DFT results

Calculations on ScBe3As3 (P63/mmc) with r2SCAN meta-GGA yield a mean atomic volume of 16.6 Å³/atom.
With r2SCAN meta-GGA, we obtain for Cs₃Cr₃Sn₂Bi₆Sb (Pm) a density ρ of 6.29 g/cm3, a cohesive energy of the solid of 2.47 eV per atom and an electronic DOS g(E_F) of 0.584 per eV per atom.